Calculated properties

## Cd4SSe2Te (Amm2), under 2 GPa
HSE06 results
longest Se bond length in the first coordination shell: 2.673 Å
volume change: -3.649 %

## Mg2Fe10As3P (C2)
HSEsol results
calculated bandgap energy: 0.0 eV

## Ni6Au2SnPb11 (Pm)
r2SCAN results
DOS within ~0.4 eV of EF: 0.469 states/eV per atom

## Cd3HgTe4 (Fmm2), -0.75% [110] uniaxial strain
WC results
calculated lowest direct band-gap energy E_dir: 0.254 eV
measured: Cd0.75Hg0.25Te (alloy, F-43m): optical gap 1.15 eV (film, electrodeposited as x = 0.72, annealed at 300 C with Hg loss, optical absorption)

## NaLi3PtO4 (Cm), Cm configuration, 58% heteroatomic pairs
PBEsol results
DOS within ~0.4 eV of EF: 0.712 states/eV per atom

## Al2Se3S2 (Cm), -2% [010] uniaxial strain
r2SCAN0 results
calculated bandgap energy: 3.5 eV

## Fe2InS2 (I4/mmm)
PET-OMat-S (machine-learned potential) results
E_f: -0.4 eV/atom

## SrIrGe3 (I4mm)
rev-vdW-DF2 results
calculated bandgap energy: 0.0 eV